With r²SCAN+rVV10, we obtain for YSb3Te6 [P21/m] a formation energy of -0.48 eV per atom.
With r²SCAN+U, we obtain for CuTiO3 [P-1] a formation energy of -2.27 eV per atom.
Calculations on K2GeAs2 [Ibam] with r²SCAN+rVV10 yield a formation energy of -0.51 eV per atom.
Calculations on WAg8Ge7Si8P24 [Cm] with r²SCAN yield a formation energy of -0.06 eV per atom.
With r²SCAN, we obtain for Sm3SiS6Cl [P21] a formation energy of -2.00 eV per atom.
With r²SCAN, we obtain for ZnGa2Ge3Te2 [C2] a formation energy of -0.14 eV per atom.
With r²SCAN, we obtain for Zn2Al2S5 [P21] a formation energy of -1.15 eV per atom.
With HSE06+D3, we obtain for Bi2OSe2 [R-3m] a formation energy of -0.51 eV per atom.
With r²SCAN, we obtain for Cu23Ag17 [P1] a formation energy of 0.12 eV per atom.
With r²SCAN+rVV10, we obtain for Th3RuTe2 [P4/mmm] a formation energy of -0.83 eV per atom.
With r²SCAN, we obtain for Mo3MnB4 [Pmm2] a formation energy of -0.50 eV per atom.
With r²SCAN, we obtain for HfNiPb [F-43m] a formation energy of -0.40 eV per atom.
Calculations on Ba4HfSb4 [P-43n] with r²SCAN+rVV10 yield a formation energy of -1.17 eV per atom.
With r²SCAN, we obtain for MnP-type FeP a formation energy of -0.45 eV per atom. Experiment gives it a formation enthalpy of -30 kcal/mol, or -0.65 eV/atom (298 K).
With r²SCAN, we obtain for RhGa [Pm-3m] (nonmagnetic calculation) a formation energy of -0.71 eV per atom.
With r²SCAN+rVV10, we obtain for Sc3GaN [Pm-3m] a formation energy of -1.32 eV per atom.
Calculations on Ge2TeSe [R-3m] with r²SCAN+rVV10 yield a formation energy of -0.08 eV per atom.
With r²SCAN, we obtain for Sr2Pt4SbAs2 [I-4m2] a formation energy of -0.86 eV per atom.
Calculations on Fe3Ir13 [Amm2] with r²SCAN yield a formation energy of -0.06 eV per atom.
With r²SCAN, we obtain for Mg [P-6m2] (nonmagnetic calculation) a formation energy of 0.03 eV per atom.
Calculations on Nb3Te2 [I4/mmm] with LDA yield a formation energy of -0.36 eV per atom.
With r²SCAN+rVV10, we obtain for CuCdInSe3 [I-42d] a formation energy of -0.59 eV per atom.
With r²SCAN, we obtain for BaMg8Al4 [I4/mmm] a formation energy of -0.09 eV per atom.
With r²SCAN, we obtain for CrZr31N32 [Pm-3m] (nonmagnetic calculation) a formation energy of -1.88 eV per atom.